DFT results

Crystal, System, Functional, Remark, gas-phase electronic contribution to ΔG‡ at 25 °C [kJ mol⁻¹], Implicit-solvent correction to the activation free energy at 25 °C [kJ mol⁻¹], Zero-point energy contribution to the Gibbs free energy of activation at 25 °C [kJ mol⁻¹], Finite-temperature enthalpy correction to the Gibbs free energy barrier (without ZPVE) at 25 °C [kJ mol⁻¹], Activation entropy term −TΔS‡ at 25 °C [kJ mol⁻¹]
Si-N cleavage by F⁻(aq) + NH4⁺(aq) in Si(NH2)(OH)2-NHSiH3 (SiN cluster model), "3 more waters included explicitly, 1 mol dm⁻³ etchant with its components already associated, proceeds associatively", ωB97M-V/SMD//B3LYP-D4, "this method missed its lab check; probably overstates the barrier, as another protonated group would leave first; ωB97M-V's Si-N barriers are far below those from measured etch rates", 88.3, -28.9, -7.6, -5.0, 13.5
F⁻-induced rupture of the Si–Si bond in the model silicon cluster Si(SiH3)2F-SiH3 in water with NH4⁺ present, "3 more waters included explicitly, 1 mol dm⁻³ etchant with its components already associated, proceeds associatively", ωB97M-V/SMD//B3LYP-D4, "this method missed its lab check; B3LYP-D4 and ωB97M-V disagree, so the saddle may be misplaced", 42.3, -12.7, -7.6, 1.9, 51.5
"breaking of the Hf-O bond in a cluster model of HfO2, Hf(OH)F2-OHf(OH)3, by HF with H3O⁺ participation in the aqueous phase", "explicit solvation by 3 extra waters, 1 molar etchant in preassociated form, bond from metal to entering group formed first", ωB97M-V/SMD//B3LYP-D4, "this method missed its lab check; the metal has fewer neighbors than in many solids, so may react far more easily than its film; the metal may hold too few waters; ωB97M-V's barriers on metals are below measured ones; forms with a further bridge, which can be much lower, were left out", 63.0, -5.2, -1.7, -0.2, 0.9
the aqueous cleavage of the Si-N bond of Si(NHSiH3)2(NH2)-NH2 (a cluster model of silicon nitride) by HF with HCl, "3 further explicit waters, etchant at 1 mol/L, its parts already together, associative path", ωB97M-V/SMD//B3LYP-D4, this method missed its lab check; ωB97M-V's Si-N barriers are far below those from measured etch rates, 57.4, 2.5, -6.4, 0.0, 0.1
splitting of the BF2-OSi(OH)3 cluster (borosilicate glass model) at its B-O linkage by F⁻ in aqueous medium, "associative pathway, 3 additional explicit waters, etchant concentration 1 mol/L", ωB97M-V/SMD//B3LYP-D4, this method missed its lab check; the vibrations don't confirm a saddle, 71.0, 36.4, -5.9, 0.5, -5.3
Cd-S bond breaking by H3PO4(aq) in CdS modeled as a Cd(OH)(H2O)2-SH cluster, "explicit solvation by 3 extra waters, 1 molar etchant, direct channel, not via an adduct", ωB97M-V/SMD//B3LYP-D4, "this method missed its lab check; the metal has fewer neighbors than in many solids, so may react far more easily than its film; the metal may hold too few waters; ωB97M-V's barriers on metals are below measured ones", 92.1, -30.1, -10.1, 3.0, -6.5
the aqueous cleavage of the Si-N bond of Si(OH)3-N(CH3)SiH3 (a cluster model of SiCN) by water, "3 further explicit waters, in pure water, associative path", ωB97M-V/SMD//B3LYP-D4, this method missed its lab check; ωB97M-V's Si-N barriers are far below those from measured etch rates, 61.0, -31.2, 8.0, -1.7, 44.4
oxidation of the Si-H bond of Si(OH)3-H by H2O2 in aqueous HF, "multi-step oxidation pathway, 3 extra explicit waters, 1 mol L⁻¹ pre-associated etchant", ωB97M-V/SMD//B3LYP-D4, this method missed its lab check, 37.7, 28.1, 1.6, -3.4, 55.5